Formula	Space group	System	Theory	Calculated VBM–CBM gap [eV]
tetragonal Ru<sub>2</sub>LaSiAs	I4mm, #107	-	DFT-HSE06	0.00
hexagonal ZnSnTe<sub>2</sub>	P6<sub>3</sub>mc, #186	-	PBEsol+D3(BJ)	0.00
tetragonal NiPt<sub>8</sub>	I4/mmm, #139	(100) slab, 8.2 Å film	DFT-HSE06	0.00
tetragonal CuAuTiHf	P4mm, #99	(110) slab, 6.9 Å film	DFT-PBEsol	0.00
tetragonal NbYSi	P4/nmm, #129	(100) slab, 13.9 Å film	DFT-PBEsol	0.00
NiAs-type IrSn	P63/mmc	(010) surface, 10.3 Å film	DFT-PBEsol	0.00
orthorhombic AgKF<sub>3</sub>	Pnma, #62	(100) slab, 12.3 Å film	DFT-PBEsol	0.00
monoclinic Zn<sub>2</sub>Ca<sub>3</sub>Ge<sub>4</sub>	C2/m, #12	(010) slab, 6.3 Å film	DFT-HSE06	0.00
LaCo2Ga5	Immm	(100) surface, 4.0 Å film	DFT-r2SCAN	0.00
hexagonal InCuLa	P-62m, #189	(10-10) slab, 6.4 Å film	BEEF-vdW	0.00
tetragonal Ag<sub>4</sub>LaBa<sub>3</sub>	P4/mmm, #123	-	DFT-HSE06	0.00
CuAsSe<sub>2</sub>	-	(100) slab, about 8 Å thick (on the ordered crystal's own axes), with Bi for the outermost As	HISS	1.01
KHfBr3	P63/mmc	-	DFT-r2SCAN	0.00
orthorhombic Au<sub>2</sub>AgPd<sub>5</sub>	Cmmm, #65	-	rVV10	0.00
rhombohedral Fe<sub>3</sub>CrNb<sub>2</sub>	R-3m, #166	-	PBEsol+SOC	0.00
Ca3Ni2Ga3	C2/m	-	HSEsol	0.00